Relaxed structures from a DFT study of interstitial H in amorphous In-Ga-Sn-Zn oxide (In:Ga:Sn:Zn = 2:1:1:2)

They can include metastable forms and reference structures, such as a clean host or a free molecule. Learned potentials proposed many of the starting structures, and made any amorphous part.

A periodic cell (Ga10HIn20O85Sn10Zn20, charge -1), relaxed in r2SCAN:
146
Lattice="12.0688 0 0 0 12.0688 0 0 0 12.0688" pbc="T T T"
Ga 9.342 8.369 0.007
O 3.528 8.927 0.027
O 4.732 1.747 0.319
In 0.963 11.891 0.277
O 5.563 4.286 0.434
O 5.455 11.123 0.657
O 9.517 1.958 0.833
O 2.426 4.158 0.774
Ga 0.641 8.037 0.818
O 0.439 1.859 0.853
O 7.648 8.964 0.949
O 10.826 11.701 0.884
O 0.968 9.853 0.992
O 8.915 4.571 1.218
Zn 6.066 7.872 1.314
O 3.975 6.378 1.437
O 2.922 11.687 1.427
O 10.014 8.956 1.77
O 11.986 6.706 1.9
Sn 3.028 9.611 1.861
Zn 1.672 2.873 1.96
In 10.81 5.01 2.045
Ga 5.221 5.146 2.053
Sn 10.905 1.254 2.16
O 6.786 6.165 2.159
In 5.15 1.816 2.333
In 2.043 5.867 2.342
Zn 11.499 10.415 2.342
O 1.993 7.987 2.438
Zn 8.543 3.194 2.522
O 4.924 8.99 2.58
Zn 5.641 10.82 2.591
O 7.529 11.102 2.643
O 0.407 0.077 2.799
Ga 8.475 9.502 2.768
O 7.173 1.93 3.002
O 0.689 4.299 2.953
O 2.991 2.147 3.119
O 10.592 3.067 3.105
Zn 10.931 7.85 3.124
O 5.225 3.711 3.203
In 2.329 0.186 3.616
O 4.767 0.182 3.597
O 9.858 6.333 3.603
Ga 7.972 0.433 3.738
O 9.789 0.536 3.718
O 2.662 10.215 3.769
O 3.321 5.17 3.884
O 7.493 8.324 3.867
Sn 7.809 6.302 3.984
O 11.77 9.347 4.003
H 9.44 10.042 4.019
O 8.145 4.25 4.249
Ga 3.562 3.399 4.406
Ga 12.045 3.533 4.494
In 1.599 8.617 4.616
Zn 6.496 3.227 4.72
O 0.929 6.611 4.719
In 5.348 8.401 4.663
O 5.959 6.367 4.857
O 0.262 1.816 5.039
Zn 11.185 6.345 5.338
Ga 5.187 0.258 5.444
O 7.127 0.377 5.369
O 3.471 7.776 5.433
Zn 10.581 1.045 5.474
O 4.81 2.405 5.457
Zn 10.627 9.966 5.519
O 5.469 10.316 5.546
O 1.961 3.632 5.599
O 2.643 0.4 5.688
O 10.963 4.473 5.68
In 2.579 5.789 5.734
O 8.448 6.193 6.04
Zn 7.315 10.549 6.045
Sn 8.986 4.138 6.232
O 9.227 2.144 6.328
O 10.977 7.934 6.404
O 11.321 11.583 6.39
O 8.934 9.745 6.498
O 6.874 3.914 6.613
Sn 1.547 1.85 6.674
Zn 8.98 7.842 6.843
O 1.575 9.21 6.762
In 6.128 5.888 6.92
Zn 2.44 10.959 6.908
O 4.124 5 7.181
O 4.917 0.527 7.289
O 5.596 7.864 7.428
Zn 8.284 1.056 7.647
In 3.518 8.098 7.558
In 5.115 2.711 7.653
O 1.846 6.614 7.684
O 11.931 1.966 7.857
O 2.89 2.606 8.046
Sn 0.2 8.164 7.952
O 7.333 11.314 7.967
O 1.597 0.127 8.157
O 9.462 4.468 8.227
O 3.749 10.185 8.26
Sn 11.625 11.978 8.351
O 11.121 9.877 8.538
O 7.048 2.166 8.613
Sn 5.477 11.201 8.641
Zn 11.014 3.425 8.708
In 2.572 4.724 8.652
O 8.299 8.15 8.679
In 8.954 10.135 8.737
O 9.676 0.173 8.894
O 7.005 5.808 8.89
Zn 7.679 4.001 9.033
O 11.069 6.879 8.999
Zn 9.104 6.479 9.362
Zn 2.846 1.05 9.458
O 0.628 4.468 9.531
In 6.277 7.735 9.514
O 3.922 7.819 9.671
O 1.12 8.757 9.675
O 5.003 3.146 9.854
O 6.139 9.82 9.995
O 4.875 0.368 10.101
In 2.895 9.636 10.198
O 10.663 2.499 10.511
O 3.42 5.224 10.479
Zn 11.543 9.694 10.499
O 11.835 11.702 10.473
In 6.508 1.928 10.672
In 12.042 6.241 10.683
O 2.408 2.301 10.865
O 9.195 9.964 10.935
O 2.584 11.569 10.915
O 7.918 3.67 10.965
O 7.783 0.407 11.206
In 9.883 0.469 11.152
In 0.57 3.165 11.241
O 8.743 6.761 11.309
Sn 3.914 3.555 11.528
Sn 3.74 6.916 11.53
O 5.811 7.063 11.541
O 11.253 8.112 11.625
In 7.172 10.559 11.708
Ga 9.581 3.502 11.797
O 1.653 6.866 11.83
Ga 4.12 0.001 11.927
O 11.264 4.657 11.979
Zn 7.348 5.45 12.043

A periodic cell (Ga10HIn20O85Sn10Zn20, charge -1), relaxed in HSE06:
146
Lattice="12.0688 0 0 0 12.0688 0 0 0 12.0688" pbc="T T T"
Ga 9.343 8.378 0.01
O 3.489 8.928 0.037
O 4.722 1.751 0.338
In 0.958 11.864 0.303
O 5.612 4.304 0.396
O 5.452 11.116 0.631
O 0.457 1.852 0.83
O 9.542 1.929 0.801
Ga 0.649 8.02 0.817
O 2.621 4.167 0.905
O 7.64 8.977 0.928
O 10.843 11.698 0.891
O 0.961 9.836 1.023
O 8.94 4.549 1.199
Zn 6.071 7.865 1.315
O 4.021 6.418 1.439
O 2.923 11.662 1.441
O 10.001 8.955 1.766
Zn 1.689 2.875 1.927
O 11.995 6.693 1.896
Sn 3.014 9.598 1.875
In 10.829 5.004 2.024
Ga 5.239 5.141 2.007
Sn 10.916 1.259 2.144
O 6.797 6.162 2.175
In 5.125 1.826 2.353
In 2.093 5.858 2.361
O 2.002 7.965 2.45
Zn 11.492 10.418 2.374
Zn 8.549 3.208 2.538
O 4.91 9.006 2.584
Zn 5.639 10.829 2.562
O 7.526 11.11 2.619
O 0.411 0.094 2.795
Ga 8.468 9.511 2.756
O 0.708 4.301 2.942
O 7.16 1.94 2.982
O 2.971 2.131 3.144
O 10.61 3.073 3.065
Zn 10.926 7.844 3.1
O 5.197 3.725 3.175
In 2.321 0.177 3.634
O 4.772 0.184 3.604
O 9.856 6.327 3.584
Ga 7.971 0.445 3.697
O 9.786 0.571 3.691
O 7.493 8.327 3.843
O 2.631 10.206 3.771
O 3.313 5.175 3.937
Sn 7.818 6.319 3.987
O 11.764 9.325 4.018
H 9.438 10.078 3.997
O 8.131 4.263 4.245
Ga 3.531 3.398 4.417
Ga 12.053 3.543 4.482
In 5.332 8.395 4.643
In 1.595 8.604 4.63
Zn 6.462 3.283 4.709
O 0.928 6.614 4.755
O 5.987 6.399 4.886
O 0.24 1.837 5.051
O 7.156 0.351 5.339
Zn 11.175 6.342 5.345
Ga 5.243 0.211 5.429
Zn 10.566 1.054 5.467
O 4.804 2.438 5.457
O 3.472 7.781 5.455
O 5.498 10.29 5.529
O 1.943 3.632 5.618
Zn 10.652 9.954 5.555
O 2.574 0.397 5.702
O 10.944 4.466 5.653
In 2.567 5.793 5.766
O 8.483 6.195 6.016
Zn 7.344 10.535 6.03
Sn 8.974 4.146 6.214
O 9.216 2.16 6.331
O 10.995 7.918 6.441
O 11.3 11.598 6.408
O 8.949 9.727 6.506
O 6.875 3.942 6.609
Sn 1.525 1.854 6.677
O 1.569 9.202 6.776
In 6.104 5.889 6.937
Zn 8.996 7.829 6.861
Zn 2.415 10.964 6.938
O 4.111 4.994 7.202
O 4.927 0.509 7.253
O 5.57 7.844 7.467
Zn 8.28 1.059 7.65
In 5.092 2.696 7.634
In 3.508 8.106 7.575
O 1.855 6.616 7.71
O 11.934 1.959 7.868
O 2.879 2.599 8.04
Sn 0.211 8.162 7.975
O 7.327 11.306 7.958
O 1.577 0.128 8.187
O 9.454 4.471 8.197
O 3.752 10.194 8.273
Sn 11.615 11.974 8.361
O 11.119 9.878 8.539
O 7.018 2.17 8.587
Sn 5.475 11.207 8.634
Zn 11 3.434 8.665
In 2.582 4.718 8.678
O 8.298 8.159 8.688
In 8.954 10.136 8.727
O 9.673 0.161 8.895
O 7.005 5.82 8.888
Zn 7.675 4.008 9.01
O 11.091 6.88 9.032
Zn 9.109 6.506 9.387
Zn 2.834 1.072 9.478
O 0.632 4.46 9.524
In 6.271 7.741 9.514
O 3.896 7.84 9.687
O 1.124 8.792 9.675
O 4.992 3.126 9.858
O 6.147 9.828 9.974
O 4.868 0.364 10.089
In 2.892 9.654 10.209
O 10.638 2.485 10.477
O 3.426 5.228 10.499
Zn 11.534 9.687 10.498
O 11.823 11.707 10.482
In 6.513 1.921 10.642
In 12.051 6.213 10.701
O 2.401 2.362 10.87
O 7.93 3.644 10.936
O 9.196 9.966 10.928
O 2.579 11.584 10.938
O 7.777 0.402 11.191
In 9.875 0.439 11.157
In 0.508 3.086 11.164
O 8.751 6.763 11.326
Sn 3.941 3.566 11.537
Sn 3.74 6.93 11.532
O 5.798 7.091 11.522
O 11.258 8.102 11.632
In 7.161 10.557 11.687
Ga 9.577 3.475 11.789
O 1.657 6.85 11.827
Ga 4.116 0.009 11.94
O 11.291 4.615 11.966
Zn 7.368 5.435 12.027
